Simulation summary

TiNbZn2 in P4/mmm, -1% uniaxial strain along [100] / OFR2 / DOS near E$_{F}$ (about ±0.2 eV): 0.652 states/eV per atom / mean carrier speed at the Fermi energy: 3.977 10⁵ m/s / ΔE vs. the undeformed cell: 0.661 meV per atom / σ$_{uniaxial}$ (tensile > 0): -1.153 GPa
P$_{2}$Te in P2$_{1}$/m, lattice parameters set to P$_{2}$Se values / rev-vdW-DF2 / DOS near E$_{F}$ (about ±0.2 eV): 0.338 states/eV per atom
NbTiZnIn in P4mm, on the lattice of HfTiZnIn / HISS / DOS near E$_{F}$ (about ±0.2 eV): 0.478 states/eV per atom / mean carrier speed at the Fermi energy: 4.499 10⁵ m/s
PtNbSe4 in P2/m / DFT-r2SCAN / DOS near E$_{F}$ (about ±0.2 eV): 0.550 states/eV per atom